Hf₃Ge (space group P1); DFT (r2SCAN); near-Fermi-level density of states (DOS, window half-width ≈ 0.4 eV): 0.789 states/eV per atom
orthorhombic WP, Br_P defect, substitution level 1/16; DFT (r2SCAN); near-Fermi-level density of states (DOS, window half-width ≈ 0.4 eV): 0.495 states/eV per atom
FeCa₆N₅ (space group P6₃/mcm), neutral Fᵢ defect, 24-atom supercell; DFT-PBEsol; near-Fermi-level density of states (DOS, window half-width ≈ 0.4 eV): 0.305 states/eV per atom; spin polarization near the Fermi level: 9.33 %; M_tot per cell: 4.973 μB; largest atomic spin magnetic moment: 1.840 μB
YRhZn (space group P31m), neutral Y-on-Zn antisite, 27-atom cell; HISS; near-Fermi-level density of states (DOS, window half-width ≈ 0.4 eV): 0.434 states/eV per atom
PtRu (space group P4/mmm), neutral Oᵢ defect, 32-atom supercell; TM; near-Fermi-level density of states (DOS, window half-width ≈ 0.4 eV): 1.345 states/eV per atom
Pt2SSe3 (space group P3m1), Sb substituting for Pt (next to 3 S and 3 Se), 1 in 8; rev-vdW-DF2 (remark: doubtful: it relaxed to a cell whose proportions differ from the given one's by over 8%); near-Fermi-level density of states (DOS, window half-width ≈ 0.4 eV): 0.310 states/eV per atom
La₈SiBi₅ (space group I4̄), neutral V_Bi defect (site 1 of 2), 28-atom supercell; r²SCAN+D3(BJ)-ATM; near-Fermi-level density of states (DOS, window half-width ≈ 0.4 eV): 0.957 states/eV per atom
AuTa₂ (space group Fmmm), Zr_Ta defect, 12.5% Zr substitution; HSE03; near-Fermi-level density of states (DOS, window half-width ≈ 0.4 eV): 0.656 states/eV per atom
Zn₄PdBa₂Ge₃ (space group C222), Ga_Zn defect (site 1 of 3), substitution level 1/12; TM; near-Fermi-level density of states (DOS, window half-width ≈ 0.4 eV): 0.280 states/eV per atom
Ru2Cu7Al3 (space group P3m1), neutral Cu vacancy (next to 4 Al, 7 Cu and 3 Ru), 36-atom cell; r²SCAN+SOC; near-Fermi-level density of states (DOS, window half-width ≈ 0.4 eV): 0.468 states/eV per atom
AgP₂VS₆, neutral P_S defect (site 3 of 3) in a sheet, 20-atom supercell; DFT-PBEsol (remark: not the ground state); near-Fermi-level density of states (DOS, window half-width ≈ 0.4 eV): 0.337 states/eV per atom; spin polarization near the Fermi level: 29.75 %; M_tot per cell: 2.952 μB; largest atomic spin magnetic moment: 1.277 μB
RhTi₂ (space group I4/mmm); WC; near-Fermi-level density of states (DOS, window half-width ≈ 0.4 eV): 0.644 states/eV per atom
SnNiRhHf (space group F4̄3m), neutral Rh_Hf defect, 32-atom supercell; LAK; near-Fermi-level density of states (DOS, window half-width ≈ 0.4 eV): 0.648 states/eV per atom
Zr₃HfSe₆Te₂ (space group P3m1), S_Se defect (site 2 of 6), substitution level 1/24; SCAN+rVV10; near-Fermi-level density of states (DOS, window half-width ≈ 0.4 eV): 0.170 states/eV per atom
Ti2NbAl9 (space group C2/m), Sn substituting for Al (site 2 of 5), 1 in 27; DFT-PBEsol; near-Fermi-level density of states (DOS, window half-width ≈ 0.4 eV): 0.338 states/eV per atom
AlV₃Zr₂ (space group R3̄m), neutral vanadium on the aluminum site, 24-atom supercell; DFT (r2SCAN); near-Fermi-level density of states (DOS, window half-width ≈ 0.4 eV): 1.368 states/eV per atom
In₄Au₃La (space group P4/mmm), Pt_Au defect (5-fold site), substitution level 1/12; HSEsol; near-Fermi-level density of states (DOS, window half-width ≈ 0.4 eV): 0.356 states/eV per atom
V₂Ta₁₆N₉ (space group Cm), well-separated dopants; r²SCAN+SOC; near-Fermi-level density of states (DOS, window half-width ≈ 0.4 eV): 0.390 states/eV per atom; energy change ΔE on forming the pair from isolated defects: -0.043 eV
Ga₄Au₃IrLa₂ (space group C222); BEEF-vdW; near-Fermi-level density of states (DOS, window half-width ≈ 0.4 eV): 0.586 states/eV per atom
HgSn₂S₃ (space group I4/mmm), neutral S_Sn defect, 30-atom supercell; DFT-PBEsol; near-Fermi-level density of states (DOS, window half-width ≈ 0.4 eV): 0.327 states/eV per atom
HfRuSi (space group Pnma); hybrid DFT (HSE06); near-Fermi-level density of states (DOS, window half-width ≈ 0.4 eV): 0.191 states/eV per atom
Nb₇BaO₉ (space group P4/mmm); hybrid DFT (HSE06); near-Fermi-level density of states (DOS, window half-width ≈ 0.4 eV): 0.167 states/eV per atom
Sn₃Ag₄Ba₂Ge (space group P4̄m2), neutral Geᵢ defect, 30-atom supercell; HSE03; near-Fermi-level density of states (DOS, window half-width ≈ 0.4 eV): 0.389 states/eV per atom
Al₂Ti₈C₃N₃ (space group P3̄m1); DFT (r2SCAN); near-Fermi-level density of states (DOS, window half-width ≈ 0.4 eV): 0.311 states/eV per atom